crystal & space group & case & theory & remark & result \\
\hline
WMoGe4 & P4/mmm & - & rMS-RPBEl & - & density of states within about 0.4 eV of the Fermi level 0.246 states/eV per atom \\
Cd$_{7}$Se$_{2}$Te$_{5}$ & C2/m & - & AM05 & - & density of states within about 0.4 eV of the Fermi level 0.302 states/eV per atom \\
Ni$_{2}$InSn & P-6m2 & - & LDA (VWN) & - & density of states within about 0.4 eV of the Fermi level 0.519 states/eV per atom \\
TaMoC$_{2}$ & P-6 & - & HSE06 hybrid DFT & - & density of states within about 0.4 eV of the Fermi level 0.284 states/eV per atom \\
Bi$_{4}$Te$_{3}$O$_{4}$ & Amm2 & in the Bi$_{4}$Se$_{3}$O$_{4}$ lattice & optB86b-vdW & - & density of states within about 0.4 eV of the Fermi level 0.119 states/eV per atom \\
WIn2SbO8 & Cmmm & - & vdW-DF-C09 & - & density of states within about 0.4 eV of the Fermi level 0.099 states/eV per atom \\
TaNbCo$_{6}$Al$_{4}$ & I4/mmm & - & r2SCAN meta-GGA & - & density of states within about 0.4 eV of the Fermi level 0.505 states/eV per atom; highest zone-centre vibration of the computed cell 410.8 cm⁻¹; energy of mixing from NbCo3Al2 and TaCo3Al2 in the P4/mmm structure 0.246 meV/atom \\
Mg6IrRh2Cu3 & C2/m & at 12 GPa & r2SCAN+SOC & - & density of states within about 0.4 eV of the Fermi level 0.298 states/eV per atom \\
Ba$_{2}$SrCu$_{3}$O$_{6}$ & C2/m & (100)-plane biaxial strain: +2.4%, cell clamped out of plane & DFT (PBEsol) & doubtful: the average over energy may be far from the value at the Fermi level itself, and can even change the other way & density of states within about 0.4 eV of the Fermi level 0.352 states/eV per atom \\
CoNi$_{3}$Ga$_{4}$Ge$_{4}$ & I-42m & -3.6% strain applied along the [110] axis & r2SCAN+rVV10 & - & density of states within about 0.4 eV of the Fermi level 0.442 states/eV per atom; energy relative to the unstrained cell 10.31 meV/atom; uniaxial stress, positive in tension -6.186 GPa \\
ZrSc & Pmma & (1+1) SL & DFT (PBEsol) & - & density of states within about 0.4 eV of the Fermi level 1.325 states/eV per atom; Drude plasma energy (mean over directions) 3.432 eV; resistivity times mean free path, ρλ (mean over directions) 11.67 10⁻¹⁶ Ω m² \\
Ca$_{4}$AlCo$_{3}$O$_{10}$ & Cm & - & DFT (PBEsol) & - & density of states within about 0.4 eV of the Fermi level 0.466 states/eV per atom; spin polarisation near the Fermi level -61.16 %; largest spin moment on one atom 2.490 μB \\
In4N3Sb & Pmm2 & - & HSE12s & - & density of states within about 0.4 eV of the Fermi level 0.141 states/eV per atom \\
Pd8B3C & P422 & - & HSE06 hybrid DFT & - & density of states within about 0.4 eV of the Fermi level 0.295 states/eV per atom \\
V$_{2}$Co$_{3}$Al & P4/mmm & - & AM05 & - & density of states within about 0.4 eV of the Fermi level 1.038 states/eV per atom; spin polarisation near the Fermi level 30.02 %; largest spin moment on one atom 1.263 μB \\
TiRh$_{3}$ & R-3m & - & revTPSS & - & density of states within about 0.4 eV of the Fermi level 0.873 states/eV per atom \\
TiNi$_{3}$ & Fmmm & - & DFT-LDA & - & density of states within about 0.4 eV of the Fermi level 0.908 states/eV per atom \\
LaRh$_{2}$PtB & P4/mmm & - & HISS & - & density of states within about 0.4 eV of the Fermi level 0.102 states/eV per atom \\
MgHf$_{2}$N & C2/m & - & r2SCAN meta-GGA & - & density of states within about 0.4 eV of the Fermi level 0.480 states/eV per atom; highest zone-centre vibration of the computed cell 526.2 cm⁻¹ \\
Pd$_{6}$HfSn & Fm-3m & - & DFT-LDA & - & density of states within about 0.4 eV of the Fermi level 0.189 states/eV per atom; shear modulus (Hill average) 88.44 GPa; Young's modulus (Hill average) 232.7 GPa; highest zone-centre vibration of the computed cell 229.8 cm⁻¹; energy of mixing from Pd3Sn and Pd3Hf in the Pm-3m structure 14.24 meV/atom; Poisson's ratio (Hill average) 0.315 \\
SrCa$_{3}$Pb$_{6}$Ga$_{2}$ & R3m & - & r2SCAN meta-GGA & doubtful & density of states within about 0.4 eV of the Fermi level 0.468 states/eV per atom \\
TaVN$_{2}$ & P-6 & - & DFT (PBEsol) & - & density of states within about 0.4 eV of the Fermi level 0.293 states/eV per atom; shear modulus (Hill average) 181.2 GPa; Young's modulus (Hill average) 456.9 GPa; elastic constant C11 536.6 GPa; elastic constant C12 233.2 GPa; elastic constant C13 160.8 GPa \\
Y3InO & Pm-3m & - & TPSS & - & density of states within about 0.4 eV of the Fermi level 0.626 states/eV per atom \\
Sc$_{2}$Pb & P6$_{3}$/mmc & - & vdW-DF & - & density of states within about 0.4 eV of the Fermi level 1.394 states/eV per atom \\
Ga$_{3}$PNSb & Cm & - & HSE06 hybrid DFT & - & density of states within about 0.4 eV of the Fermi level 0.087 states/eV per atom \\
HfZr$_{2}$Ag & Cmmm & - & DFT (PBEsol) & - & density of states within about 0.4 eV of the Fermi level 0.829 states/eV per atom \\
ZrTi$_{3}$Ag$_{2}$Cu$_{2}$ & I4mm & - & r2SCAN meta-GGA & - & density of states within about 0.4 eV of the Fermi level 0.577 states/eV per atom; highest zone-centre vibration of the computed cell 285.2 cm⁻¹; energy of mixing from Ti2AgCu and Zr2AgCu in the P4mm structure 18.82 meV/atom \\
Ti$_{5}$Pb & P2/m & - & DFT-LDA & - & density of states within about 0.4 eV of the Fermi level 1.329 states/eV per atom \\
CsCl-type ZrRu & - & - & vdW-DF & - & density of states within about 0.4 eV of the Fermi level 0.414 states/eV per atom \\
MnVSe4 & P2/m & - & vdW-DF-cx & - & density of states within about 0.4 eV of the Fermi level 0.585 states/eV per atom; spin polarisation near the Fermi level 38.99 %; largest spin moment on one atom 3.010 μB \\
HfMoGe & Pnma & +1% strain applied along the [010] axis & r2SCAN meta-GGA & - & density of states within about 0.4 eV of the Fermi level 0.413 states/eV per atom; energy relative to the unstrained cell 0.752 meV/atom; uniaxial stress, positive in tension 1.446 GPa \\
TaNbPt$_{2}$S$_{6}$Se$_{2}$ & Cm & -4.5% biaxial strain parallel to (001) & rVV10 & - & density of states within about 0.4 eV of the Fermi level 0.390 states/eV per atom; energy relative to the unstrained cell 29.84 meV/atom; mean in-plane stress, positive in tension -5.553 GPa \\